{"compound": "rhombohedral CrSiTe₃", "space_group": "No. 148", "system": "free-standing 2D crystal, 2 ML", "method": "HSE06", "valence band maximum below the vacuum level [eV]": 5.27}
{"compound": "rhombohedral GeSb₂Se₄", "space_group": "No. 160", "system": "free-standing 2D crystal, 1-layer", "method": "rSCAN", "remark": "doubtful", "valence band maximum below the vacuum level [eV]": 5.02}
{"compound": "orthorhombic PdLi₂O₂", "space_group": "No. 71", "system": "(010) face, 5.7-Å-thick slab", "method": "HSE06@PBE", "valence band maximum below the vacuum level [eV]": 5.43}
{"compound": "tetragonal HfMgN₂", "space_group": "No. 122", "system": "(110) face, 8.6-Å-thick slab", "method": "optB88-vdW", "valence band maximum below the vacuum level [eV]": 3.88}
{"compound": "tetragonal ordered Cs₀.₅K₀.₅F", "space_group": "No. 123", "system": "(110) face, 5.8-Å-thick slab", "method": "RPBE", "valence band maximum below the vacuum level [eV]": 5.02}
{"compound": "tetragonal ZnBeO₂", "space_group": "No. 122", "system": "(110) face, 4.6-Å-thick slab", "method": "HSE06@PBE", "valence band maximum below the vacuum level [eV]": 7.65}
{"compound": "tetragonal ordered CdS₀.₄Se₀.₄Te₀.₂", "space_group": "No. 119", "system": "(100) face, 8.6-Å-thick slab", "method": "PBEsol", "valence band maximum below the vacuum level [eV]": 5.38}
{"compound": "tetragonal YTeF", "space_group": "No. 129", "system": "(100) face, 12.2-Å-thick slab", "method": "LAK", "valence band maximum below the vacuum level [eV]": 4.81}
{"compound": "SbN", "system": "sheet", "method": "SCAN", "valence band maximum below the vacuum level [eV]": 5.06}
{"compound": "InGaAlP3", "space_group": "Cm", "system": "(010) surface, 5.9 Å film", "method": "HSE06@PBE", "valence band maximum below the vacuum level [eV]": 5.93}
{"compound": "PbSnS2", "space_group": "P21/m", "system": "sheet, 1 layer", "method": "LDA", "remark": "doubtful", "valence band maximum below the vacuum level [eV]": 5.09}
{"compound": "PbCl2-type BaI₂", "system": "(001) face, 5.3-Å-thick slab", "method": "r2SCAN", "valence band maximum below the vacuum level [eV]": 7.10}
{"compound": "monoclinic CuTe₂Cl", "space_group": "No. 14", "system": "free-standing 2D crystal, 2 ML", "method": "LDA", "valence band maximum below the vacuum level [eV]": 5.31}
{"compound": "CdCl2", "space_group": "R-3m", "system": "sheet, 1 layer", "method": "LAK", "valence band maximum below the vacuum level [eV]": 8.50}
{"compound": "9R-ZnS", "system": "(11-20) face, 3.7-Å-thick slab", "method": "HSE06", "valence band maximum below the vacuum level [eV]": 6.87, "experimental value": "ZnS (phase not stated): ionisation energy 7.5 eV"}
{"compound": "rhombohedral ordered In₀.₅Ga₀.₅Se", "space_group": "No. 160", "system": "free-standing 2D crystal, 1-layer", "method": "PBE+D3(BJ)", "remark": "doubtful", "valence band maximum below the vacuum level [eV]": 5.85}
{"compound": "rhombohedral ZrCaSb₂", "space_group": "No. 166", "system": "(11-20) face, 8.4-Å-thick slab", "method": "PBE", "valence band maximum below the vacuum level [eV]": 4.01}
{"compound": "wurtzite SnC", "space_group": "No. 186", "system": "(11-20) face, H-terminated 8.9 Å slab", "method": "PBE", "valence band maximum below the vacuum level [eV]": 4.65}
{"compound": "orthorhombic ordered Ga₀.₆Al₀.₄P₀.₆As₀.₄", "space_group": "No. 44", "system": "(100) face, 5.9-Å-thick slab", "method": "PBE", "valence band maximum below the vacuum level [eV]": 5.17}
{"compound": "beta-Si₃N₄", "system": "(0001) face, 7.3-Å-thick slab", "method": "HSEsol", "valence band maximum below the vacuum level [eV]": 6.68}
{"compound": "rock-salt TlBr", "space_group": "Fm-3m", "system": "(001) surface, 6.8 Å film", "method": "PBE", "valence band maximum below the vacuum level [eV]": 5.50}
{"compound": "Ga4AlP5", "space_group": "Imm2", "system": "(100) surface, 5.8 Å film", "method": "revPBE", "valence band maximum below the vacuum level [eV]": 5.43}
{"compound": "tetragonal ordered Sr₀.₅Ca₀.₅Te", "space_group": "No. 123", "system": "(110) face, 9.7-Å-thick slab", "method": "PBEsol+D3(BJ)", "valence band maximum below the vacuum level [eV]": 4.36}
{"compound": "SnSiGe2", "space_group": "R3m", "system": "(11-20) surface, 6.3 Å film, hydrogen-capped", "method": "PBE", "valence band maximum below the vacuum level [eV]": 4.74}